Simulation summary

rev-vdW-DF2 gives the HfI$_2$ adsorbate on the Si termination of HfSi(210) (axis convention b < c < a) (remark: this method missed its lab check) an E$_{form}$ (ref. Hf(s), HI(g), H$_2$(g)) of -4.15 eV.